Simulation summary

hydrogenated amorphous silicon carbonitride (SiCN:H) with 39% H (modelled as Si36N22C28H54), reaction Si-N + H2O → Si-OH + H-N of one molecule with one Si-N bond, at one 1.72 Å bond picked as typical, with the attacked Si bonded to 4 N, and the leaving N to 3 Si at angles of 120° and 127° to the bond | r²SCAN+rVV10 (remark: the glass is a bond-switching model; the attacked bond doesn't fully break) | calculated transition-state band gap at Γ: 3.90 eV | calculated E$_{g}$(Γ) of the product cell: 3.93 eV